Calculated properties

1. a free-standing (101) film of 8 cation layers cut from polar orthorhombic (Pca21) HfO2, polar axis c, at +3% biaxial strain, bare: r2SCAN+rVV10 (remark: not checked against measurements; it may have no barrier to the lower form; only metastable) average bond length d_avg of O coordinated to 2 metal atoms at the surface with positive polarization charge 2.00 Å, ⟨q_Bader⟩ of O_2c at the positive polar surface -1.27 e, average bond length d_avg of O coordinated to 3 metal atoms at the surface with positive polarization charge 2.12 Å, ⟨q_Bader⟩ of O_3c at the positive polar surface -1.32 e
2. (101) face of alpha-cristobalite SiO2 carrying 4.9 hydroxyls per square nanometre as single silanols, surface Si atom (bonded to 3 O, and to O of the adsorbate; 1.9 Å below the adsorbate-free surface's top heavy atom) beside reacted COF2 (turned into CHF2O2 (with OH from the slab, on Si)), surface coverage 0.61 nm⁻²: r2SCAN ΔSCF on r2SCAN+rVV10 geometries (remark: its lab check passed, but had no case like this; other products may be lower) Si 2p3/2 binding energy (referenced to the vacuum level of the adsorbate-free surface, calibrated to one measured line) 108.88 eV, XPS chemical shift of Si 2p3/2 from the substrate component 0.23 eV, Si 2p3/2 XPS shift due to initial-state effects, measured from the substrate's own peak 0.21 eV, Si 2p3/2 XPS shift due to final-state effects, measured from the substrate's own peak 0.02 eV
3. nickel monoaluminide (NiAl) (Pm-3m, cubic), lithium diffusion via vacancies, Ni-substitutional, in a pair with V_Ni, rich limits at Δμ_i = 0 or zero vacancy formation energy, whichever is reached first, without other compounds: RPBE on r2SCAN geometries (remark: the same calculation in r2SCAN missed its lab check; an upper bound; diffusion in real samples may be far faster) Q with thermal equilibrium vacancies (Ni-rich limit) 3.45 eV, Q with thermal equilibrium vacancies (Al-rich limit) 2.41 eV
4. dinickel silicide (Ni2Si) (Pnma, orthorhombic), (110) surface, outer planes as cut: Ni/Si/Si/Ni at depths of 0.0/0.1/0.4/0.5 Å, axes: 5.0 × 3.7 × 7.0 Å: optB88-vdW//rev-vdW-DF2 (remark: not checked against measurements) surface energy (at mid-range chemical potentials) 2.06 J m-2
5. Mg2Tl (P-62m): r2SCAN a-axis length 8.167 Å, unit-cell edge length c 3.585 Å; vs measured: a = 8.083, c = 3.68 Å (Fe2P type, powder, Guinier X-ray diffraction)
6. amorphous In-Ga-Zn oxide (In:Ga:Zn = 3:1:1), O atom (neighbours Ga at 1.89 Å (which has 5 O), Ga at 1.93 Å (5 O), In at 2.33 Å (4 O), In at 2.35 Å (6 O); 3.44 Å from the defect) at an O vacancy (charge +1; the missing O was bonded to 4 In; nearest metals In at 2.2 Å, In at 2.2 Å, In at 2.3 Å, In at 2.3 Å and Ga at 3.8 Å): HSE06 on r2SCAN geometries (remark: a learned potential made the glass; it may ionize in a larger cell; this form is never the stable one in HSE06) site-projected s spin magnetisation (PAW sphere) 0.005 electrons, on-site p spin magnetisation within the PAW radius 0.032 electrons
7. gas-phase ion-pair formation e⁻ + GeCl3(OMe) → GeCl2(OMe)⁺ + Cl⁻ + e⁻: ωB97M-V//ωB97X-D3(BJ) (remark: not checked against measurements) minimum energy thermochemically required for the reaction at 0 K 8.31 eV
8. gas-phase electron-impact dissociative ionization HfCl3(OH) + e⁻ → OH⁺ + HfCl3 + 2e⁻: CCSD(T)//ωB97X-D3(BJ) (remark: not checked against measurements) minimum energy thermochemically required for the reaction at 0 K 18.73 eV
9. cleavage of the CF3CO–F bond in gas-phase CF3COF, parent molecule: trifluoroacetyl fluoride: B2GP-PLYP-D3(BJ)//ωB97X-D3(BJ) (remark: not checked against measurements) BDE(0 K) 4.98 eV
10. Si(110):H, one H on each top Si atom, after substituting Cl for 4.8 H per nm², removal of one surface atom as SiCl4(g), A = 1.25 nm² per surface cell: r2SCAN+rVV10 (remark: not checked against measurements; an upper bound) removal energy at the easiest site found, with any ligands taken from the surface 5.63 eV
11. c-CeO2(110) (fluorite, Fm-3m, free-standing slab, 8 cation layers), clean surface: r2SCAN+rVV10 (remark: not checked against measurements) average bond length d_avg of surface O coordinated to 3 metal atoms 2.31 Å, average Bader charge of 3-fold coordinated surface O -1.16 e
12. F-43m phase of SiGe with In-for-Si substitution at 6.25% of the Si positions (doping level 1.5×10²¹ cm⁻³), long-range-ordered alloy, regularly spaced neutral dopants, constrained to the pristine r2SCAN cell, no SO coupling: HSE06 on r2SCAN geometries (remark: this method missed its lab check) theoretical doping-induced band gap change between the host-like band edges -0.193 eV